DFT results

SevenNet-l3i5 (machine-learned potential) predicts that Ge1 S1 Se1 Sn1 (space group P3m1) has a lowest optical-branch frequency at the BZ center (negative for an imaginary mode) of 34.24 cm^-1. MACE-MPA-0 (machine-learned potential) predicts that ScYTa2O8 (scandium yttrium tantalum oxide) (space group C2) has a lowest optical-branch frequency at the BZ center (negative for an imaginary mode) of 97.27 cm^-1. MACE-MPA-0 (machine-learned potential) predicts that Ge1 Si14 Sn1 (space group P-42m) has a lowest optical-branch frequency at the BZ center (negative for an imaginary mode) of 86.94 cm^-1. PBEsol gives YZnPb (space group Imma) a lowest optical-branch frequency at the BZ center (negative for an imaginary mode) of -51.69 cm^-1. LDA gives Na2O (sodium oxide) (space group Fm-3m) (+2.4% [111] uniaxial strain) a lowest optical-branch frequency at the BZ center (negative for an imaginary mode) of 247.2 cm^-1, an average high-frequency dielectric constant of 3.149 and a mean long-wavelength refractive index of 1.775. SevenNet-l3i5 (machine-learned potential) gives Ge1 N8 Si2 Sn3 (space group C2) a lowest optical-branch frequency at the BZ center (negative for an imaginary mode) of 91.22 cm^-1. SevenNet-l3i5 (machine-learned potential) predicts that NiAgCu2 (space group R3m) has a lowest optical-branch frequency at the BZ center (negative for an imaginary mode) of 53.33 cm^-1. SevenNet-0 (machine-learned potential) predicts that Fe3PtPdNi intermetallic (space group Amm2) has a lowest optical-branch frequency at the BZ center (negative for an imaginary mode) of -63.72 cm^-1.